At the mBJ level, CuAlF$_{4}$ [No. 215] (external pressure of 2 GPa) shows a calculated minimum direct band gap of 1.813 eV.
At the r²SCANh level, Na2HgSiSSe3 [Cm] (on the lattice of Ag2HgSiSSe3) shows a calculated minimum direct band gap of 2.186 eV and a median photon energy hν for optical transitions of 6.500 eV.
At the HSE06 hybrid DFT level, ordered PbS$_{0.2}$Se$_{0.8}$ [No. 87] shows a calculated minimum direct band gap of 0.693 eV.
According to HSE06 hybrid DFT, Hf$_{2}$FePtSb$_{2}$ [No. 122] ((001) plane strained biaxially by -2.4%) has a calculated minimum direct band gap of 2.011 eV, a hole effective mass m$_{h}$* harmonically averaged over directions of 1.167 m_0, an E$_{strained}$ − E$_{unstrained}$ of 22.45 meV atom⁻¹ and a mean in-plane normal stress in the tension-positive convention of -7.855 GPa.
At the vdW-DF-cx level, Ba2La2O5 [P21/c] (-0.75% biaxial strain in the (001) plane) shows a calculated minimum direct band gap of 3.874 eV.
At the M05-2X level, CSi$_{5}$ [No. 21] ((010) plane strained biaxially by +4.5%) shows a calculated minimum direct band gap of 2.313 eV.
According to HSE06 hybrid DFT, Pb$_{5}$SnSe$_{6}$ [No. 12] has a calculated minimum direct band gap of 0.562 eV.
At the rSCAN level, Cd$_{6}$S$_{5}$Se [No. 160] shows a calculated minimum direct band gap of 1.165 eV.
At the r²SCAN+D3(BJ) level, W$_{3}$S$_{2}$Se$_{2}$Te$_{2}$ [No. 156] (external pressure of 1 GPa) shows a calculated minimum direct band gap of 1.570 eV.
At the rev-vdW-DF2 level, AsOFCl2 [P21/c] (at 4 GPa) shows a calculated minimum direct band gap of 2.739 eV.
According to HSE06@PBE, PbSb2O6 [P-31m] (at 7.5 GPa) has a calculated minimum direct band gap of 3.508 eV.
According to OFR2, MgCdSSe [No. 160] (+1.5% axial strain along [0001] at fixed cross-section) has a calculated minimum direct band gap of 1.332 eV.
According to DFT (PBEsol), SrBi2O6 [P-31m] has a calculated minimum direct band gap of 1.546 eV.
According to DFT (PBEsol), ordered AlAs$_{0.25}$Sb$_{0.75}$ [No. 121] has a calculated minimum direct band gap of 1.003 eV.
At the LMBJ level, SrMg$_{2}$P$_{2}$ [No. 139] shows a calculated minimum direct band gap of 1.961 eV.
According to r2SCAN meta-GGA, RbKP6 [I422] has a calculated minimum direct band gap of 1.121 eV.
According to MGGAC, C$_{4}$H$_{5}$NO$_{4}$Te [No. 2] has a calculated minimum direct band gap of 2.124 eV.
According to WC, BeCd$_{3}$Se$_{2}$Te$_{2}$ [No. 25] (lattice fixed to that of BeZn$_{3}$Se$_{2}$Te$_{2}$) has a calculated minimum direct band gap of 1.050 eV.
At the DD-RSH-CAM level, CsKCa$_{2}$Bi$_{2}$ [No. 99] shows a calculated minimum direct band gap of 1.783 eV and a median photon energy hν for optical transitions of 3.829 eV.
According to HISS, C$_{10}$H$_{7}$Sb$_{3}$ [No. 2] has a calculated minimum direct band gap of 1.124 eV.
At the GW (G₀W₀@PBE) level, Cd$_{4}$GeSiO$_{8}$ [No. 10] ((010) plane strained biaxially by +2.4%) shows a calculated minimum direct band gap of 1.343 eV.
According to GW (G₀W₀@r²SCAN), InAlO$_{3}$ [No. 161] ((0001) plane strained biaxially by -0.5%) has a calculated minimum direct band gap of 4.595 eV.
At the r²SCANh level, I6 Na1 Ta1 [C2/m] (-2% biaxial strain in the (010) plane) shows a calculated minimum direct band gap of 1.833 eV.
At the sX-LDA level, As4SO7 [P-1] (at 4.5 GPa) shows a calculated minimum direct band gap of 3.515 eV.